When Ge substituted at the W position in non-crystalline W2C (averaged over sites) is calculated with PBEsol on r2SCAN geometries (remark: not checked against measurements; a learned potential made the glass; some hops differ from the host atom's; only 2 sites gave a value; sites were chosen for an easy hop of the host's atom), the binding energy to a neighbouring W vacancy (positive if they attract) is -0.52 eV and the activation energy of the vacancy hop relative to W's own (barrier difference less binding) is -0.05 eV.

We ran DFT-HSE06 on the v_{O}-Hf_{Al} complex in corundum (Al2O3) (lowest formation energy configuration for each q) (remark: the supercell may bias an open shell's anisotropy; not checked against measurements) and found that its transition level above the valence band top at a hydrostatic volume change of -1.5% (+1/0) is 5.499 eV, its transition level above the valence band top at a hydrostatic volume change of +1.5% (+1/0) is 5.446 eV, its transition level above the valence band top at -2% biaxial strain in the (001) plane (+1/0) is 5.384 eV, its transition level above the valence band top at +2% biaxial strain in the (001) plane (+1/0) is 5.315 eV, its transition level above the valence band top at -1% strain under uniaxial stress along [100] in the most favourable orientation (+1/0) is 5.427 eV and its transition level above the valence band top at +1% strain under uniaxial stress along [100] in the most favourable orientation (+1/0) is 5.427 eV.

We ran DFT-r2SCAN on an O vacancy with added N near the interface of orthorhombic HfO2(100) on amorphous SiO2 (0.7 Å into the orthorhombic HfO2 from interface 1) (remark: one site in one model; the same calculation in HSE06 missed its lab check) and found that its transition level above valence band of orthorhombic HfO2 (+2/+1) is 1.58 eV, its transition level above valence band of orthorhombic HfO2 (+1/0) is 1.87 eV and its transition level above valence band of orthorhombic HfO2 (0/-1) is 2.18 eV.

When an O atom (bonded to 1 In and 2 Zn; to 1 In, 1 Ga and 2 Zn without the defect; 3.46 Å from the defect) at an O vacancy with one H 3.1 Å away (charge -1; as H on metal; the missing O was bonded to 1 In, 2 Ga and 1 Zn; the metals nearest to the vacant site are Zn at 1.6 Å, In at 2.0 Å, Ga at 2.3 Å, In at 3.2 Å and Ga at 3.4 Å) in amorphous InGaZnO4 of low density (5.24 g/cm³) is calculated with LAK on r2SCAN geometries (remark: such values missed their lab check; a learned potential made the glass; it may ionize in a larger cell; metals trap two of the electrons, and in HSE06 such forms are almost never as stable as charge +1), the quadrupole coupling C_Q of ¹⁷O is 3.99 MHz.

When supported Re_4 cluster on bare β-phase Si3N4(0001) (unreacted with the surface) is calculated with HSE06+D3(BJ)//r2SCAN+rVV10 (remark: the same calculation in r2SCAN+rVV10 missed its lab check; the surface is metastable, as it has a lower form; the flat form isn't level), the energy of the heaped or upright form less the flat-lying form is -0.23 eV.

When the CH(a) + O(a) → OH(a) + C(a) step at the iridium (100) surface is calculated with harmonic transition-state theory on rev-vdW-DF2 (remark: this method missed its lab check on barriers), the log10 of the forward rate constant in s⁻¹ (200 °C, per site at unit coverages) is -2.1, the log10 of the forward rate constant in s⁻¹ (300 °C, per site at unit coverages) is 0.5, the log10 of the forward rate constant in s⁻¹ (400 °C, per site at unit coverages) is 2.4 and the log10 of the backward rate constant in s⁻¹ (300 °C, per site at unit coverages) is 1.2.

When Fe migration by the vacancy mechanism in W2C in P-31m (on W's site, paired with a vacancy of W) is calculated with DFT-r2SCAN (remark: not checked against measurements), the solute-vacancy binding energy (positive if they attract) is 0.15 eV.

When gaseous Ta(CH3)(NH2)2Cl2 is calculated with ωB97X-D3(BJ), the dipole moment is 0.95 D.

We ran ωB97X-D3(BJ) on the gas-phase oxidative addition TaHCp2 + NH3 → TaH2(NH2)Cp2 and found that its N-H distance (broken bond, in the product) is 2.19 Å, its N-H Mayer bond order (broken bond, in the product) is 0.00, its Ta-N distance (new bond in the product) is 2.07 Å, its Ta-N Mayer bond order (new bond in the product) is 1.16, its Ta-H distance (new bond in the product) is 1.76 Å and its Ta-H Mayer bond order (new bond in the product) is 0.89.

We ran r2SCAN + T-matrix and Boltzmann transport on interstitial Cu in monoclinic HfO2 in P21/c (charge +1, no free-carrier scattering, 1e20 defects/cm³, averaged over directions) (remark: this method missed its lab check on dopants that give free carriers; the defect's scattering is probably a little low; the host's anharmonic force constants fit less well than usual) and found that its lattice thermal conductivity at 200 K is 17.2 W/(m K), its lattice thermal conductivity at 400 K is 8.58 W/(m K) and its lattice thermal conductivity at 600 K is 5.92 W/(m K).

When an O atom (bonded to 1 In, 1 Ga and 2 Zn; 2.98 Å from the defect) at an O vacancy (charge 0; the missing O was bonded to 4 Zn; nearest metals Zn at 1.6 Å, Zn at 1.6 Å, Zn at 1.7 Å, Zn at 2.1 Å and Ga at 3.5 Å) in amorphous 5:1:6 indium-gallium-zinc oxide is calculated with DFT-r2SCAN (remark: such values missed their lab check; a learned potential made the glass), the quadrupole coupling C_Q of ¹⁷O is 2.14 MHz and the field-gradient asymmetry η is 0.66.

We ran HSE06 + a hydrogenic model with r2SCAN's band mass on interstitial Cu in MgZn3Se4 in P-43m (an ordered alloy) (remark: a lower state may be missing; less sure for a partly filled d or f shell; the host's gap may be too narrow; this method missed its lab check) and found that its transition level above valence band (+1/0) is 2.61 eV and its transition level below conduction band (+1/0) is 0.03 eV.